Calculated properties

NiPSe3 (C2/m), on the lattice of NiPS3 by rev-vdW-DF2 => mean distance to the nearest neighbour 2.246 Å, mean distance from the Se site to its first shell of neighbours 2.199 Å
SrSc2ZrO6 (Pmc2_1, #26), lattice fixed to that of SrSc2TiO6 by DFT-PBEsol => mean distance to the nearest neighbour 2.073 Å, mean distance from the Zr site to its 6 nearest neighbours 2.186 Å